Calculated properties

With r2SCAN meta-GGA, we obtain for Fe2Mn (space group I4/mmm) a net spin moment of 0.00 μB per atom.

With r2SCAN meta-GGA, we obtain for N5Sc2TaZr (space group Pbam) a net spin moment of 0.00 μB per atom.

Calculations on BiGa3O6 (space group Pbca) with r2SCAN+rVV10 yield a net spin moment of 0.00 μB per atom.

With r2SCAN meta-GGA, we obtain for B3Ga2 (space group P-1) a net spin moment of 0.00 μB per atom.

Calculations on Ca3WInAs5 (space group P1) with r2SCAN meta-GGA yield a net spin moment of 0.00 μB per atom.

Calculations on GeIr2O5 (space group Pmc21) with r2SCAN meta-GGA yield a net spin moment of 0.00 μB per atom.

Calculations on Co4HfSi2Zr (space group P3m1) with r2SCAN meta-GGA yield a net spin moment of 0.00 μB per atom.

Calculations on B2Co2O3Se3 (space group P1) with r2SCAN+rVV10 yield a net spin moment of 0.01 μB per atom.

With r2SCAN meta-GGA, we obtain for BGaO5Si (space group Pnma) a net spin moment of 0.00 μB per atom.

Calculations on IrRh2V (space group Cmcm) with r2SCAN meta-GGA yield a net spin moment of 0.00 μB per atom.

With HSE06 hybrid DFT, we obtain for AgCs2HS5W (space group Pmm2) a net spin moment of 0.00 μB per atom.

Calculations on Cr2HoO5 (space group P21/c) with r2SCAN+U (remark: 4f moments left out) yield a net spin moment of 0.00 μB per atom.

Calculations on AuAl5Si4 (space group Cmcm) with r2SCAN meta-GGA yield a net spin moment of 0.00 μB per atom.

With r2SCAN meta-GGA, we obtain for CaMnN3Ti (space group Imm2) a net spin moment of 0.00 μB per atom.

Calculations on Mg2WSe4 (space group P-4m2) with r2SCAN+rVV10 yield a net spin moment of 0.00 μB per atom.

With r2SCAN meta-GGA, we obtain for Mn3Ti2Zr3 (space group P63/mcm) a net spin moment of 0.55 μB per atom.